{"compound": "Mg27TeSe26", "space_group": "Fm-3m", "system": "(210) surface", "method": "r²SCAN", "remark": "perhaps lowered by a distortion", "γ_surf [J m-2]": 0.56}
{"compound": "ScTiN2", "space_group": "R-3m", "system": "(10-14) surface", "method": "r2SCAN+rVV10", "γ_surf [J m-2]": 1.68}
{"compound": "Ti2GaO(10-10) surface", "space_group": "P63/mmc, hexagonal", "method": "GGA-PBEsol", "γ_surf [J m-2]": 1.43}
{"compound": "NbWMo(0 0 1) surface", "space_group": "Fmm2, orthorhombic", "method": "r²SCAN", "γ_surf [J m-2]": 2.80}
{"compound": "Ti5Si4(2 1 1) surface", "space_group": "P41212, tetragonal", "method": "r²SCAN", "γ_surf [J m-2]": 2.18}
{"compound": "Ru2FeSn", "space_group": "Fm-3m", "system": "(311) surface", "method": "r²SCAN", "γ_surf [J m-2]": 2.35}
{"compound": "MnZr3(P2O7)4(0 0 1) surface", "space_group": "P1, triclinic", "method": "r²SCAN", "γ_surf [J m-2]": 0.83}
{"compound": "Ti3AuN", "space_group": "Pm-3m", "system": "(100) surface", "method": "r²SCAN", "γ_surf [J m-2]": 2.13}
{"compound": "SrPd3Bi2(4 0 1) surface", "space_group": "C2/m, monoclinic", "method": "r²SCAN", "remark": "perhaps lowered by a distortion", "γ_surf [J m-2]": 0.67}
{"compound": "Zr6ON(10-11) surface", "space_group": "R-3, rhombohedral", "method": "r²SCAN", "γ_surf [J m-2]": 1.91}
{"compound": "TiZn(1 1 1) surface", "space_group": "Fd-3m, cubic", "method": "r²SCAN", "γ_surf [J m-2]": 1.67}
{"compound": "Ta2Ni7(1 1 0) surface", "space_group": "C2/m, monoclinic", "system": "non-spin-polarized", "method": "r²SCAN", "γ_surf [J m-2]": 2.74}